DFT results

Within DFT-r2SCAN, BN [No. 186] (wurtzite, (0001)[1-100] shear, all other stress components relaxed) is found to have a d(B–N) of the most stretched bond at shear strain γ = 17.5% of 1.656 Å, a d(B–N) of the most stretched bond at shear strain γ = 21% of 1.681 Å and a d(B–N) of the most stretched bond at shear strain γ = 24.5% of 1.709 Å.